First-principles data

formula; space group; functional; mean atomic volume [Å3/atom]
K2SCl4Br2; I4/m; PET-OMAD-S (machine-learned potential); 26.5